Calculated properties

[r2SCAN+rVV10] amorphous Si3N4 with 4.3 NH2 and 4.3 NH per nm², carrying the product of N-H* + Ru(EtCp)(dmpd) → N-Ru(EtCp)* + Hdmpd, reaction Ru(EtCp)* + H2 → RuH(EtCp)* + H* (with that H on an atom that held the fragment), 1.16 nm² supercell (remark: not checked against measurements; a higher saddle may lie on the way; an unconfirmed saddle; includes a rearrangement of the surface; its edge-sharing tetrahedra may be unusually reactive; one patch of a glass that a learned potential made; the precursor's own reaction is doubtful; the reference surface relaxed to a lower form; the slab has a lower form): reaction barrier from the adsorbed state = 0.91 eV
[ωB97M(2)//PBE0-D3(BJ)] gas-phase reaction SiH3(NSi2H6) + NH3 → SiH2(NH2)(NSi2H6) + H2, NSi2H6: disilylamido (remark: not checked against measurements; the barrier from the reactants' complex may be much higher): ΔH^‡ at 298 K for one step, referenced to isolated reactants = 147.3 kJ/mol
[HSE06+rVV10 on r2SCAN+rVV10 geometries] one Pd atom on free-standing monolayer 1H-MoSe2 with one Se vacancy in the upper face, where it lands from above, in a periodic sheet of 80 atoms: HOMO energy referenced to vacuum at the atom-bearing face = -5.72 eV, E_LUMO vs. vacuum level on the side with the atom = -4.01 eV
[binary-encounter-Bethe (BEB) theory on Hartree-Fock orbitals with an ωB97M-V threshold] gaseous GeCl(NMe2), name: chloro(dimethylamido)germanium (remark: not checked against measurements): 10 eV total electron ionisation (EI) cross-section = 0.235 Å², 12 eV total electron ionisation (EI) cross-section = 0.921 Å², 15 eV total electron ionisation (EI) cross-section = 2.54 Å², 20 eV total electron ionisation (EI) cross-section = 5.72 Å², 30 eV total electron ionisation (EI) cross-section = 10.2 Å², 50 eV total electron ionisation (EI) cross-section = 13.7 Å²
[r2SCAN+rVV10] amorphous SiO2 film surface with an areal OH density of 4.1/nm², tetrakis(dimethylamido)hafnium adsorbed on a full inhibitor layer of butylphosphonic acid (bound by BuPO3H2 + OH* → PC4H10O3* + H2O; 3.4 per nm²), 1.45 nm² supercell (remark: not checked against measurements; one patch of a glass that a learned potential made; the slab has a lower form): energy change on adsorption of the intact molecule (negative if bound) = -0.79 eV
[r2SCAN+rVV10] tetragonal HfO2 (P42/nmc) whose cation sites are 12.5% Y and 6.25% Ti and whose O sites are 3.12% vacant for charge compensation, relaxed lattice parameters and positions (zero stress), one Hf26Y4Ti2O62 SQS, no configurational averaging (remark: not checked against measurements; the tetragonal cell is distorted, and is tetragonal only on average): B_VRH = 216 GPa, Hill shear modulus, GH = 64 GPa
[r2SCAN-D4/SMD//B3LYP-D4] Si-O bond breaking by HF2⁻(aq) in SiO2 modeled as a Si(OH)3-OSi(OH)3 cluster, no further explicit waters, etchant at 1 mol/L, associative path (remark: this method missed its lab check; with so few waters the separated reactants lie too high, so the etchant seems too reactive): Gibbs free energy of the reactant complex relative to the separated reactants at 25 °C = -29.9 kJ/mol, Gibbs free energy of the first transition state (Si-F bond formation) relative to the separated reactants at 25 °C = 12.9 kJ/mol, G(adduct intermediate) − G(separated reactants) at 25 °C = -5.1 kJ/mol, ΔG‡ of the second TS (Si–O scission with H transfer, 25 °C) measured from the separated reactants = 16.1 kJ/mol, free energy of the product complex with respect to the isolated reactants at 25 °C = -15.0 kJ/mol
[LAK on r2SCAN geometries] amorphous oxide of Ga and Zn in the atomic ratio 1:2, Zn atom (bonded to 4 O; 3.98 Å from the defect) at interstitial H (charge -1; as H on metal; nearest metals Zn at 1.6 Å, Zn at 1.8 Å, Ga at 2.8 Å, Ga at 2.9 Å and Ga at 3.1 Å) (remark: such values missed their lab check; a learned potential made the glass; usually not the lowest form at this charge): ⁶⁷Zn quadrupole coupling constant (C_Q) = 23.8 MHz
[transition-state theory on HSE06-D3(BJ)//r2SCAN+rVV10] amorphous Ta2O5 with 4.7 OH per nm², reaction O-[C3H9Si]* + Ru(EtCp)2 → O-Ru(EtCp)* + [C3H9Si]EtCp (Ru(EtCp)2 = bis(ethylcyclopentadienyl)ruthenium) at a full inhibitor layer of (dimethylamino)trimethylsilane (bound by SiMe3(NMe2) + H* → SiC3H9* + C2H7N; 3.9 per nm²), less one molecule per cell,, 1.27 nm² cell, gas at 10 Pa (remark: not checked against measurements; a higher saddle may lie on the way; crowded by its periodic images; from a constrained structure, not a true saddle; one patch of a glass that a learned potential made; the slab has a lower form; with estimated vibrations): log₁₀ of the net reaction rate per surface site (s⁻¹) at 150 °C, side reactions ignored = -32.9, log₁₀ of the net reaction rate per surface site (s⁻¹) at 250 °C, side reactions ignored = -26.4, log₁₀ of the net reaction rate per surface site (s⁻¹) at 350 °C, side reactions ignored = -22.4
[rev-vdW-DF2] CoCp(CO)2 adsorbed on bare C54-TiSi2(001), coverage 0.64 per nm², reacted: split into CoC5H5 (on Si and Ti), CO (on Ti) and CO (on Si and Ti), 2 Co-C bonds opened (remark: not checked against measurements; the thin slab distorts; the surface is metastable, as it has a lower form; other products may be lower): reactive adsorption energy relative to the gas-phase molecule (negative = exothermic) = -3.49 eV
[DFT-PBEsol] PtSi (platinum silicide) (No. 62), random substitution of silicon by platinum, Si-site fraction 6%, overall site fraction 3.0/100 (remark: the perfect host distorts too): ρ = 13.0 g/cm³, volumetric strain with respect to the ideal crystal with an equal number of sites (error bar of at least 0.5 percentage points) = 0.1 %
[B2GP-PLYP-D3(BJ)//ωB97X-D3(BJ)] gaseous SeH(SiH3), name: hydrido(silyl)selenium (remark: not checked against measurements): vertical ionisation energy (VIE) = 9.36 eV, AIE = 9.10 eV
[ωB97X-D3(BJ)] gaseous TiCl4(OH2), name: aquatetrachlorotitanium: largest chlorine–titanium–oxygen bond angle = 175 degrees
[DFT-r2SCAN] CaF2 (calcium fluoride) (No. 225), cubic fluorite phase, [110] tensile loading, zero lateral and shear stresses (remark: past the first instability in r2SCAN): ΔV/V0 at 27.5% tensile strain = 17.3 %, ΔV/V0 at 30% tensile strain = 19.4 %, ΔV/V0 at 32.5% tensile strain = 21.5 %
[B2GP-PLYP-D3(BJ)//ωB97X-D3(BJ)] homolytic cleavage of the Be–S bond in gaseous BeS (remark: not checked against measurements): D_0 = 3.26 eV
[CCSD(T)//ωB97X-D3(BJ)] gaseous Se(OEt)2, name: diethoxoselenium (remark: not checked against measurements): vertical ionisation energy (VIE) = 8.50 eV, AIE = 8.08 eV, AEA = 0.75 eV, anion VDE = 2.63 eV